Simulation summary

With r2SCAN with the gap of HSE06, with independent particles, we obtain for S3SbSc (Pnma, #62) a highest principal refractive index at 1310 nm of 2.87.